Within DFT-r2SCAN, a (10-10) slab of Cu$_7$Zn$_2$ intermetallic in P-62m (6.0 Å film) is found to have a density of states within about 0.2 eV of the Fermi level of 0.321 states/eV per atom.